Calculated properties

## SnSSe, nanosheet
HSE06@PBE results
remark: doubtful
conduction band minimum below the vacuum level: 5.18 eV

## As4S3Te3, sheet
WC results
remark: doubtful
conduction band minimum below the vacuum level: 5.05 eV

## W3MoS7Se, sheet
r2SCAN results
remark: doubtful
conduction band minimum below the vacuum level: 3.98 eV

## As2Se3, sheet, +1.2% biaxial strain in its plane
HSE06@PBE results
conduction band minimum below the vacuum level: 4.40 eV